Simulation summary

Compound; System; Theory; Remark; Result
reaction of MoO2BrF with HF to form MoO2F2 and HBr in the gas phase; -; ωB97X-D3(BJ); -; "activation entropy at 298 K and 1 bar (from separated reactants, singlet path) -139.5 J/(mol K); zero-point contribution to the activation enthalpy (from separated reactants, singlet path) -5.0 kJ/mol"
gas-phase NbH3F2 + AlH3 ligand-exchange product complex before dissociation into NbH4F and AlH2F; total electron spin 0; ωB97M-V//ωB97X-D3(BJ); not checked against measurements; enthalpy at 298 K relative to the separated reactants -136.1 kJ/mol